DFT results

r2SCAN meta-GGA gives PbRu₂SnO₆ (space group No. 123) (remark: doubtful) a volume of 12.3 Å³ per atom.

PET-OMat-S (machine-learned potential) gives rhombohedral Al4C3 (space group R-3m) (+1.6% biaxial strain in the (0001) plane, other dimensions held) an energy relative to the unstrained cell of 7.570 meV/atom and a mean in-plane stress, positive in tension of 6.277 GPa.

DFT (PBEsol) predicts that ScWSiGe (space group Pmc21) has a density of states within about 0.2 eV of the Fermi level of 0.637 states/eV per atom.

r2SCAN meta-GGA gives BaPbSn₂O₆ (space group No. 8) a formation energy of -2.01 eV per atom.

revPBE gives tetragonal BaTiO3 (space group P4mm) a calculated band gap of 1.84 eV. Experimentally, it has a band gap of 3.3 eV (n-type).

DFT (PBEsol) gives HfWO₅ (space group No. 6) a shortest distance from W to its first shell of neighbours of 1.791 Å and a longest distance from W to its first shell of neighbours of 2.081 Å.

DFT (PBE) predicts that YScO₃ (yttrium scandate) (space group No. 10) ((001)-plane biaxial strain: -0.5%) has a mean electron effective mass of 1.06 electron masses.

SCAN gives TiMoCSi (space group No. 160) (remark: doubtful: it includes the strain energy of another functional's geometry) a formation energy of -0.41 eV per atom.

DFT (PBE) predicts that LaOH (space group Fddd) (at 12 GPa) has a volume of 15.6 Å³ per atom.

PET-OMat-S (machine-learned potential) gives Cs₂LiTe₃ (space group No. 63) a formation energy of -0.80 eV per atom.

DFT (PBE) predicts that In₇PAs₃Sb₃ (space group No. 44) ((001)-plane biaxial strain: -2%) has a longest distance from As to its first shell of neighbours of 2.690 Å and a strain normal to the (001) plane of 2.115 %.

rigid-ion Morse (force field) gives ZrTi₃O₈ (space group No. 65) ([100]–[010] shear strain: +4.5%) (remark: without LO-TO splitting) a highest zone-center phonon frequency of 918 cm⁻¹.